HSE predicts that the (110) face of Ga1 In1 La2 (Fm3̄m) (8.1 Å thin film) (remark: doubtful: it includes the strain energy of another functional's geometry) has a surface energy of 0.92 J/m².

GGA-PBEsol gives the point defect Co_Cr in Cr1 Hf2 N3 (P3̄m1) (1 of 8 replaced) a substitution energy of 1.31 eV.

GGA-PBEsol gives C4 Li1 N4 Na3 (Pm) an energy of mixing from LiCN and NaCN in the Pnma structure of 6.317 meV/atom.

r²SCAN predicts that Ge2 Mg3 (P4₃2₁2) (remark: doubtful: it includes the strain energy of another functional's geometry) has a formation energy of -0.13 eV per atom.

HSE gives Ir1 Mo4 Ru1 W2 (Pmmm) a calculated band gap of 0.00 eV.

r2SCAN+SOC predicts that the point defect Ga_Cu⁰ in Al1 Cu1 Ga1 Ta1 (Pmmm) (pure-element reservoirs, 32-atom supercell) (remark: doubtful: it includes the strain energy of another functional's geometry) has a formation energy of 0.33 eV.

GGA-PBEsol predicts that C7 Hf3 Ti4 (R3̄m) has a bulk modulus of 255 GPa.

BEEF-vdW predicts that the point defect Au_Zn in In2 Ni1 Rh4 Zn1 (P4/mmm) (1 of 4 replaced) (remark: doubtful: it includes the strain energy of another functional's geometry) has a substitution energy of 1.20 eV.